Simulation summary

SiCl3CH3* dissociation to CH3* + SiCl3* on Mo3Si(110)-Si
functional: RPBE//rev-vdW-DF2
remark: only an estimate, as no saddle converged; further bonds break past the saddle; the reactant is unbound in this method, so this means little
activation barrier relative to the adsorbed reactant: 1.93 eV

CH3OH* → CH3* + OH* on Mo(110) precovered with 6.2 Br atoms/nm², supercell area of 1.12 nm²
functional: r2SCAN+rVV10//rev-vdW-DF2
remark: the same calculation in rev-vdW-DF2 missed its lab check on clean surfaces' barriers; a structure isn't fully relaxed
activation barrier relative to the adsorbed reactant: 1.40 eV
activation barrier for the back reaction starting from separately adsorbed products: 2.92 eV
ETS relative to the gas-phase reactant: 0.47 eV
change in transition-state energy from the clean surface, with both energies relative to the gas: 0.28 eV